First-principles data

| crystal | space group | system | theory | remark | result |
|---|---|---|---|---|---|
| MnPt | P4/mmm | (101) surface | r2SCAN meta-GGA | - | meta-GGA (r2SCAN) adsorption energy for *H -0.58 eV; CO adsorption energy using the regularized-restored SCAN (r²SCAN) functional -1.50 eV; r2SCAN adsorption energy of H relative to that of CO 0.92 eV |
| (112) TiCuGe surface | I4/mmm, no. 139 | slab: large | r2SCAN meta-GGA | - | meta-GGA (r2SCAN) adsorption energy for *H -0.44 eV |
| (0001) FeWN2 surface | P63/mmc, no. 194 | slab: large | r2SCAN meta-GGA | - | meta-GGA (r2SCAN) adsorption energy for *H -0.86 eV; meta-GGA (r2SCAN) adsorption energy for *S -2.51 eV; hydrogen adsorption energy minus sulfur adsorption energy with the r2SCAN meta-GGA functional 1.64 eV |
| (0001) TiTa3S6 surface | P6322, no. 182 | slab: large | r2SCAN meta-GGA | - | meta-GGA (r2SCAN) adsorption energy for *H -0.44 eV |
| (101) FeNiSi4 surface | P4/mmm, no. 123 | slab: large | r2SCAN meta-GGA | - | meta-GGA (r2SCAN) adsorption energy for *H -0.59 eV |
| LiCr4N5 | I4/m | (001) surface, slab: large | r2SCAN meta-GGA | - | meta-GGA (r2SCAN) adsorption energy for *H -0.73 eV; meta-GGA (r2SCAN) adsorption energy for *Cl -0.63 eV; hydrogen adsorption energy minus chlorine adsorption energy with the r2SCAN meta-GGA functional -0.11 eV |
| (0001) Ir6In2PbB3 surface | P-62m, no. 189 | slab: large | r2SCAN meta-GGA | - | meta-GGA (r2SCAN) adsorption energy for *H -0.44 eV; meta-GGA (r2SCAN) adsorption energy for *S -1.78 eV; hydrogen adsorption energy minus sulfur adsorption energy with the r2SCAN meta-GGA functional 1.35 eV |
| (001) YHfSb surface | I4/mmm, no. 139 | slab: large | r2SCAN meta-GGA | - | meta-GGA (r2SCAN) adsorption energy for *H -0.49 eV |
| Ag2CrGe8Te11 | P1 | (1-13) surface, slab: large | r2SCAN meta-GGA | - | meta-GGA (r2SCAN) adsorption energy for *H 0.46 eV; CO adsorption energy using the regularized-restored SCAN (r²SCAN) functional -1.02 eV; r2SCAN adsorption energy of H relative to that of CO 1.48 eV |
| (301) ScAg3Hg2 surface | P21/m, no. 11 | - | r2SCAN meta-GGA | - | meta-GGA (r2SCAN) adsorption energy for *H -0.12 eV; CO adsorption energy using the regularized-restored SCAN (r²SCAN) functional -1.07 eV; r2SCAN adsorption energy of H relative to that of CO 0.95 eV |
| (001) TiNiPt3Zn3 surface | Pm, no. 6 | slab: large | r2SCAN meta-GGA | - | meta-GGA (r2SCAN) adsorption energy for *H -0.29 eV; meta-GGA (r2SCAN) adsorption energy for *S -0.99 eV; hydrogen adsorption energy minus sulfur adsorption energy with the r2SCAN meta-GGA functional 0.70 eV |
| (10-10) Pd7Bi8 surface | P-3m1, no. 164 | slab: large | r2SCAN meta-GGA | - | meta-GGA (r2SCAN) adsorption energy for *H -0.05 eV; CO adsorption energy using the regularized-restored SCAN (r²SCAN) functional -0.90 eV; r2SCAN adsorption energy of H relative to that of CO 0.85 eV |
| NiAuBi3 | P21/m | (001) surface, slab: large | r2SCAN meta-GGA | - | meta-GGA (r2SCAN) adsorption energy for *H 0.46 eV; CO adsorption energy using the regularized-restored SCAN (r²SCAN) functional -0.06 eV; r2SCAN adsorption energy of H relative to that of CO 0.52 eV |
| Li3Ge | Fm-3m | (111) surface, slab: large | r2SCAN meta-GGA | - | meta-GGA (r2SCAN) adsorption energy for *H -0.29 eV; CH3 adsorption energy using the regularized-restored SCAN (r²SCAN) functional 0.86 eV; r2SCAN adsorption energy of H relative to that of CH3 -1.15 eV |
| Nb2In4Al | P4/mbm, no. 127 | slab: large | r2SCAN meta-GGA | −0.51 eV on another face | meta-GGA (r2SCAN) adsorption energy for *H -1.22 eV |
| (001) KNi10Ge5 surface | P4/m, no. 83 | - | r2SCAN meta-GGA | - | meta-GGA (r2SCAN) adsorption energy for *H -0.27 eV |